First-principles data

compound; symmetry; system; theory; lowest zone-center optical phonon frequency (negative if imaginary) [cm⁻¹]
Rb₂PtSe₂; Immm, No. 71; +1.2% biaxial strain in the (100) plane; B3LYP; 42.88